Calculated properties

At the r2SCAN on HSE06 geometries level, Ga_Al-Li_Al in wurtzite AlN (charge 0, spin 1, about Cs symmetry, nucleus: Al with 4 N at 1.86 to 1.89 Å, 1.89 Å from the atom with the most spin, mean of 2 alike) (remark: the sign means little, as η is near 1) shows an aluminum-27 nuclear quadrupole coupling eQV_zz/h of 3.41 MHz.